- clean (100) surface of silicon with p(2×2) ordering of buckled dimers, surface Si atom (bonded to 3 Si, and to Si of the adsorbate; 0.3 Å below the adsorbate-free surface's top heavy atom; one of 2 alike) beside intact adsorbed SiF2, coverage 0.85 per nm²: HSE06 ΔSCF on r2SCAN+rVV10 geometries (remark: its lab check passed, but had no case like this) core-level Si 2p3/2 binding energy (from the vacuum level of the adsorbate-free surface, calibrated to one measured line) 104.16 eV, core-level Si 2p3/2 binding-energy shift (relative to the substrate's own line) -0.13 eV
- non-crystalline SiO₂ with 4.1 surface OH groups per square nanometer, GeH4 adsorbed, 1.45 nm² cell: r2SCAN+rVV10 (remark: not checked against measurements; one patch of a glass that a learned potential made; the reference surface relaxed to a lower form; the slab has a lower form) molecular adsorption energy (negative if bound) -0.32 eV
- aqueous process yielding P(O)(OH)₂(OGaCl₂(H₂O)) + AsH₃ from H₃PO₄ + GaCl₂(AsH₂)(H₂O), undissociated molecules at 1 mol/L in pure water, no explicit solvent: ωB97M-V/SMD//B3LYP-D4 (remark: checked against only a few measurements) Gibbs energy of reaction at 25 °C -26.1 kJ/mol, electronic energy of reaction -29.7 kJ/mol
- AlN (aluminum nitride), As at the Al position, charge -3, spin 1/2, about C1 symmetry, nucleus: Al with 4 N at 1.86 to 1.90 Å, 4.8 Å from the atom with the most spin: PBEsol on HSE06 geometries (remark: this charge is never the stable one; the isotropic part lacks core polarization) isotropic ²⁷Al hyperfine coupling a 18.5 MHz, axial ²⁷Al hyperfine coupling b (A∥ = a + 2b) 1.48 MHz
- Sn on Ga's site with added F near the interface of amorphous SiO2 on amorphous InGaZnO4 (model 2), 2.5 Å into the amorphous InGaZnO4 from interface 1: HISS (remark: one site in one model; one charge is only metastable; the glass itself may hold the carrier; includes a wider rearrangement of the stack; its depth differs with its charge; the same calculation in HSE06 missed its lab check) transition level above valence band of amorphous InGaZnO4 (+2/+1) 3.60 eV
- GaMe3 adsorbed on Ru(0001), with a quarter layer of O in hcp hollows (2×2), coverage 0.99 per nm², intact: rev-vdW-DF2 (remark: not checked against measurements; at best metastable, as a reacted form is lower in r2SCAN+rVV10) adsorption energy (negative if bound) -0.99 eV
- AlN (wurtzite), Mg content 8.33% and Sn content 8.33% of cation sites, stress-free, one quasi-random Al40Mg4Sn4N48 cell, single domain: DFT-r2SCAN (remark: not checked against measurements) elastic constant C11 367 GPa, elastic constant C12 130 GPa, elastic constant C13 104 GPa, elastic constant C33 337 GPa, elastic constant C44 109 GPa
- pristine W(110), tetrakis(dimethylamido)hafnium adsorbed on a full inhibitor layer of 1,3-diisopropylimidazol-2-ylidene (bound by IiPr → C9H15N2* + ½ H2; 1.3 per nm²), less one molecule per cell,, 1.48 nm² cell: transition-state theory on rev-vdW-DF2//r2SCAN+rVV10 (remark: not checked against measurements; its electronic state is in doubt; with estimated vibrations) Arrhenius activation energy of molecular desorption (250 °C) 2.45 eV, log10 of the rate constant of molecular desorption in s⁻¹ (150 °C) -5.5, log10 of the rate constant of molecular desorption in s⁻¹ (250 °C) 0.1, log10 of the rate constant of molecular desorption in s⁻¹ (350 °C) 3.9
- Pd adatom on Pd₂Si(101̄0) (Fe₂P prototype, Pd/Si termination), ideal cut, lowest-energy termination: DFT-PBEsol (remark: not checked against measurements; the crystal distorts easily, so it may depend on the cell) effective formation energy (against the bulk, stoichiometric crystal at 300 °C) 0.30 eV
- gas-phase reaction MoOCl3 + H2 → Mo(O)HCl2 + HCl: transition-state theory on r2SCAN-D4//PBE0-D3(BJ) (remark: not checked against measurements) log10 of the rate per molecule in s⁻¹ under 100 Pa of the co-reactant (200 °C) -7.3, log10 of the rate per molecule in s⁻¹ under 100 Pa of the co-reactant (300 °C) -5.3, log10 of the rate per molecule in s⁻¹ under 100 Pa of the co-reactant (400 °C) -3.9
- the reaction Ir(EtCp)(chd)* → Ir(cyclo[C(CHCH3)CHCHCHCH])(chd)* + H* on Ir(211) precovered with 7.7 O per nm², 1.82 nm² cell, chd: 1,3-cyclohexadiene: RPBE//rev-vdW-DF2 (remark: DFT didn't follow the whole path) activation barrier from the adsorbed reactant 2.87 eV, energy of the transition state relative to the gas-phase reactant 2.87 eV
- amorphous In-Ga-Zn oxide (In:Ga:Zn = 1:1:2), O atom (bonded to 1 In, 1 Ga and 2 Zn; 4.00 Å from the defect) at an O vacancy (charge +2; the missing O was bonded to 2 In and 2 Zn; nearest metals Zn at 2.1 Å, In at 2.1 Å, In at 2.5 Å, Zn at 2.7 Å and Zn at 3.3 Å): DFT-r2SCAN (remark: not checked against measurements; a learned potential made the glass; without the cell's charged background, about 0.2 eV higher per unit of positive charge; with the core hole its sign may differ) initial-state O 1s binding-energy shift (relative to its element's mean in the defect-free film) -0.10 eV, initial-state O 1s binding-energy shift (relative to the same atom without the defect) -0.27 eV
- formation of cyclo[C(O)CH₂CHCHCHCH₂CH₂CH]* and H* from cyclo[C(O)CH₂CH₂CHCHCH₂CH₂CH]* on the Cu(111) facet: harmonic transition-state theory on optB88-vdW//rev-vdW-DF2 (remark: the same calculation in rev-vdW-DF2 missed its lab check on barriers) log10 of the forward rate constant in s⁻¹ (200 °C) 1.4, log10 of the forward rate constant in s⁻¹ (300 °C) 3.3, log10 of the forward rate constant in s⁻¹ (400 °C) 4.7, log10 of the backward rate constant in s⁻¹ (300 °C, per site at unit coverages) 7.0
- gas-phase dissociative electron attachment e⁻ + HfCp2(OH)2 → HfCp(OH)2⁻ + Cp: PBE0-D3(BJ)//ωB97X-D3(BJ) (remark: not checked against measurements) thermochemical threshold energy at 0 K 3.50 eV
- perovskite LaAlO3, (110) film at 0% biaxial strain, space group C2/c, pseudocubic axes a ≤ b, single domain at 0 K and fixed strain: DFT-PBEsol (remark: not checked against measurements; its symmetry isn't settled) lowest principal static permittivity 25.2, middle principal static permittivity 25.3, highest principal static permittivity 30.2
- dissociation of adsorbed CH₂NH into adsorbed CHNH and H on the Hf/N-terminated HfN(100) surface: harmonic transition-state theory on optB88-vdW//rev-vdW-DF2 (remark: the same calculation in rev-vdW-DF2 missed its lab check on barriers; the program warned about an electronic state) log10 of the forward rate constant in s⁻¹ (200 °C) 6.4, log10 of the forward rate constant in s⁻¹ (300 °C) 7.5, log10 of the forward rate constant in s⁻¹ (400 °C) 8.3, log10 of the backward rate constant in s⁻¹ (300 °C, per site at unit coverages) 7.5, log10 of the reaction probability per collision from the gas (300 °C) 0.0
- breakdown of CCCC already adsorbed on Al/Sc-terminated Al₃Sc(111) into CCC* and adsorbed C: harmonic transition-state theory on rev-vdW-DF2 (remark: this method missed its lab check on barriers; an adsorbed atom has sunk below the surface) log10 of the backward rate constant in s⁻¹ (300 °C, per site at unit coverages) -4.1
- alpha-Si₃N₄, Be at the Si position, on the 6c site with 4 N neighbours at a mean 1.73 Å: r2SCAN with HSE06 band edges (remark: such peaks were too low in GaN) emission peak if radiative (electron capture at charge -1) 3.62 eV
- gas-phase DEA reaction ZnH(NH₂) + e⁻ → Zn(NH₂)⁻ + H: CCSD(T)//ωB97X-D3(BJ) (remark: not checked against measurements) thermochemical threshold energy at 0 K 2.27 eV
- gas-phase reaction TiCl4 + H2S → TiCl3(SH) + HCl: ωB97M-V//PBE0-D3(BJ) (remark: not checked against measurements) reaction enthalpy at 298 K 54.3 kJ/mol, Gibbs energy of reaction at 298 K and 1 bar 49 kJ/mol, Gibbs energy of reaction at 500 K and 1 bar 46 kJ/mol, Gibbs energy of reaction at 700 K and 1 bar 42 kJ/mol
- a-SiN:H ([H] = 20 at.%, cell composition Si₄₄N₆₂H₂₆), one NH3 molecule, at one cell's bottleneck, in a ring of 6 Si and 6 N atoms, centred 0.63 Å from the nearest atom of the undisturbed glass, closest contact H to N 1.76 Å: rev-vdW-DF2 on r2SCAN+rVV10 geometries (remark: not checked against measurements; the glass is a bond-switching model; for the intact gas, which may also react with the glass) barrier to permeation (highest point of the easiest path through the glass, relative to the free gas) 1.68 eV, barrier to diffusion (highest point of the easiest path through the glass, relative to the lowest site) 2.49 eV
- Hf2Al3 [Fdd2], r2SCAN structure, axes c < a < b: DFT-r2SCAN mean Fermi velocity 4.49 ×10⁵ m/s
- InGaZnO₄ (indium gallium zinc oxide) [P2/m], zinc–oxygen divacancy, with its cations ordered, on the O site with 2 Ga + 2 Zn neighbours at a mean 1.99 Å, net spin 0 μB at charge +2 and 1 μB at charge +1, in a metastable form at charge +1: HISS (remark: one charge is never the lowest (negative U); such barriers missed their lab check, and real ones can be far lower) classical capture barrier from the configuration-coordinate curves (hole capture at charge +1) 0.76 eV
- ZrCl4 adsorbed on a free monolayer of MoS2, with one top S in 16 missing, coverage 0.72 per nm², intact: r2SCAN+rVV10 net Bader charge on the adsorbate -0.02 e, vacuum level shift on adsorption 0.12 eV